First-principles data

R-3m Y2C(10-14) deposited on I4/mmm K2MgH4(001) by r2SCAN+rVV10 => shortest nearest-neighbour distance across the interface 2.49 Å, interface dipole Δ 2.25 eV